First-principles data

According to HSE06 + Boltzmann transport with a constant mean free path, Sc₃MgRu₂ (space group P4/mmm) (geometry optimized at the r²SCAN level) (remark: the same calculation in r2SCAN missed its lab check) has a low-field Hall coefficient R_0 for H ∥ a at T = 295 K of 4.96 ×10⁻¹⁰ m³/C, an ordinary Hall resistivity per unit field ρ_H/B at 295 K for weak B along c (negative for electron-like conduction) of -0.275 ×10⁻¹⁰ m³/C and a direction-averaged ordinary low-field Hall coefficient R_H at 295 K (negative for electrons) of 3.21 ×10⁻¹⁰ m³/C.

At the r²SCAN + Boltzmann transport with a constant relaxation time level, Y₆Pt₁₃Al₄ (space group Im3̄m) (geometry optimized at the r²SCAN level) (remark: this method missed its lab check on Hall coefficients for a constant mean free path) shows a low-field ordinary Hall constant at 295 K (positive if hole-like) of 1.42 ×10⁻¹⁰ m³/C.

According to PBEsol + Boltzmann transport with a constant relaxation time, Y₁₁Ni₄In₉ (space group Cmmm) (r2SCAN-relaxed structure, c < a < b) (remark: the same calculation in r2SCAN missed its lab check on Hall coefficients for a constant mean free path; the mean Hall coefficient's sign depends on the scattering that is assumed; so anisotropic that a polycrystal's value can lie far from the mean) has a low-field Hall coefficient R_0 for H ∥ a at T = 295 K of -3.39 ×10⁻¹⁰ m³/C, an initial slope dρ_H/dB of the ordinary Hall resistivity for B ∥ b at 295 K (negative if electron-like) of -3.04 ×10⁻¹⁰ m³/C, an ordinary Hall resistivity per unit field ρ_H/B at 295 K for weak B along c (negative for electron-like conduction) of 4.21 ×10⁻¹⁰ m³/C and a direction-averaged ordinary low-field Hall coefficient R_H at 295 K (negative for electrons) of -0.738 ×10⁻¹⁰ m³/C.

At the HSE06 + Boltzmann transport with a constant mean free path level, ZrVP (space group Pnma) (structure optimized with r2SCAN, axes chosen so that c > a > b) (remark: the same calculation in r2SCAN missed its lab check; the mean Hall coefficient's sign depends on the scattering that is assumed) shows a low-field Hall coefficient R_0 for H ∥ a at T = 295 K of 3.95 ×10⁻¹⁰ m³/C, an initial slope dρ_H/dB of the ordinary Hall resistivity for B ∥ b at 295 K (negative if electron-like) of 3.25 ×10⁻¹⁰ m³/C, an ordinary Hall resistivity per unit field ρ_H/B at 295 K for weak B along c (negative for electron-like conduction) of -4.75 ×10⁻¹⁰ m³/C and a direction-averaged ordinary low-field Hall coefficient R_H at 295 K (negative for electrons) of 0.816 ×10⁻¹⁰ m³/C.

According to PBEsol + Boltzmann transport with a constant relaxation time, Ca₂Rh₅B₄ (space group Fmmm) (relaxed using the r2SCAN functional, a the shortest axis and c the longest) (remark: the same calculation in r2SCAN missed its lab check on Hall coefficients for a constant mean free path) has a low-field Hall coefficient R_0 for H ∥ a at T = 295 K of 4.05 ×10⁻¹⁰ m³/C, an initial slope dρ_H/dB of the ordinary Hall resistivity for B ∥ b at 295 K (negative if electron-like) of 6.68 ×10⁻¹⁰ m³/C, an ordinary Hall resistivity per unit field ρ_H/B at 295 K for weak B along c (negative for electron-like conduction) of 4.98 ×10⁻¹⁰ m³/C and a direction-averaged ordinary low-field Hall coefficient R_H at 295 K (negative for electrons) of 5.23 ×10⁻¹⁰ m³/C.

At the LAK + Boltzmann transport with a constant relaxation time level, Hg₂AsF₆ (space group C2/m) (crystal structure from r2SCAN, cell edges a, c, b in order of increasing length) (remark: the same calculation in r2SCAN missed its lab check on Hall coefficients for a constant mean free path; without dispersion, so weakly bound layers or chains may lie too far apart; so anisotropic that a polycrystal's value can lie far from the mean; numerically unsure, as it hardly conducts in one direction) shows a direction-averaged ordinary low-field Hall coefficient R_H at 295 K (negative for electrons) of 12.3 ×10⁻¹⁰ m³/C.

At the r²SCAN with spin–orbit coupling + Boltzmann transport with a constant relaxation time level, B33 ZrNi (space group Cmcm) (r2SCAN structure, axes a < c < b) (remark: the same calculation in r2SCAN missed its lab check on Hall coefficients for a constant mean free path; the lattice has imaginary phonons at 295 K in one or more functionals; a component's sign depends on the scattering that is assumed) shows a low-field Hall coefficient R_0 for H ∥ a at T = 295 K of -2.72 ×10⁻¹⁰ m³/C, an initial slope dρ_H/dB of the ordinary Hall resistivity for B ∥ b at 295 K (negative if electron-like) of 0.283 ×10⁻¹⁰ m³/C, an ordinary Hall resistivity per unit field ρ_H/B at 295 K for weak B along c (negative for electron-like conduction) of -2.41 ×10⁻¹⁰ m³/C and a direction-averaged ordinary low-field Hall coefficient R_H at 295 K (negative for electrons) of -1.61 ×10⁻¹⁰ m³/C.

According to r²SCAN with spin–orbit coupling + Boltzmann transport with a constant mean free path, Lu₄B₃C₄ (space group P1̄) (relaxed using the r2SCAN functional, a the shortest axis and c the longest) (remark: the same calculation in r2SCAN missed its lab check; the mean Hall coefficient's sign depends on the scattering that is assumed; so anisotropic that a polycrystal's value can lie far from the mean) has a direction-averaged ordinary low-field Hall coefficient R_H at 295 K (negative for electrons) of 0.289 ×10⁻¹⁰ m³/C.